Simulation summary

formula & symmetry & measured & functional & result \\
\hline
B1 Mn2 Re1 & #63 & - & r2SCAN meta-GGA & density 11.63 g/cm³; energy above competing phases -2 meV/atom; cohesive energy 5.30 eV/atom; states at Fermi level 0.32 per eV per atom \\
B2 YCu & - & - & r2SCAN meta-GGA & density 6.10 g/cm³; energy above competing phases 21 meV/atom; cohesive energy 4.23 eV/atom; states at Fermi level 0.53 per eV per atom \\
SrY$_{2}$O$_{4}$ (strontium yttrium oxide) & #62 & density 5.28 g/cm³ (polycrystal, 298 K, 98.8% dense, geometric measurement) & r²SCAN+rVV10 & density 5.40 g/cm³; energy above competing phases -20 meV/atom; cohesive energy 6.82 eV/atom \\
Cu2 Rb2 Te4 Zr1 & #21 & - & r²SCAN+rVV10 & density 5.32 g/cm³; energy above competing phases -11 meV/atom; cohesive energy 3.75 eV/atom \\
La2CuIn3 & P3m1 & - & r2SCAN meta-GGA & density 7.08 g/cm³; energy above competing phases 2 meV/atom; cohesive energy 3.73 eV/atom; states at Fermi level 0.10 per eV per atom \\
ZnIn$_{2}$Te$_{4}$ (zinc indium telluride) & #82 & density 5.83 g/cm³ (defect chalcopyrite) & r2SCAN meta-GGA & density 5.56 g/cm³; energy above competing phases -16 meV/atom; cohesive energy 2.70 eV/atom \\
Bi1 Hg1 O3 & #167 & - & r2SCAN meta-GGA & density 10.25 g/cm³; cohesive energy 3.00 eV/atom; states at Fermi level 0.29 per eV per atom \\
Fe5 Ga2 Mn5 & #12 & - & r2SCAN meta-GGA & density 7.36 g/cm³; energy above competing phases 103 meV/atom; cohesive energy 3.77 eV/atom; states at Fermi level 0.52 per eV per atom \\
O24 Sc7 V9 & #1 & - & r²SCAN+U+rVV10 & density 4.38 g/cm³; energy above competing phases 15 meV/atom \\
Zr5TaC6 & C2/m & - & r2SCAN meta-GGA & density 7.74 g/cm³; energy above competing phases -6 meV/atom; cohesive energy 7.82 eV/atom; states at Fermi level 0.17 per eV per atom \\
B2 Be1 Ir5 Sc2 & #127 & - & r2SCAN meta-GGA & density 14.16 g/cm³; energy above competing phases -51 meV/atom; cohesive energy 6.87 eV/atom; states at Fermi level 0.30 per eV per atom \\
ordered CdTe$_{0.75}$Se$_{0.25}$ & #121 & - & r²SCAN+rVV10 & density 5.74 g/cm³; energy above competing phases 7 meV/atom; cohesive energy 2.50 eV/atom \\
Ca1 Ga2 Mg6 & #166 & - & r2SCAN meta-GGA & density 2.46 g/cm³; energy above competing phases 159 meV/atom; cohesive energy 2.05 eV/atom; states at Fermi level 0.31 per eV per atom \\
SrPdGa3 & Cmcm & - & r2SCAN meta-GGA & density 6.65 g/cm³; energy above competing phases -30 meV/atom; cohesive energy 3.54 eV/atom; states at Fermi level 0.27 per eV per atom \\
Mg2Al7 & P-31m & - & DFT (PBEsol) & density 2.51 g/cm³; energy above competing phases 25 meV/atom; states at Fermi level 0.42 per eV per atom \\
Hf1 N3 Ti2 & #71 & - & r2SCAN meta-GGA & density 8.49 g/cm³; energy above competing phases 26 meV/atom; states at Fermi level 0.40 per eV per atom \\